Simulation summary

At the DFT-PBEsol level, cristobalite SiO2 in P41212 shows an energy relative to the Ama2 structure of 1.34 meV/atom.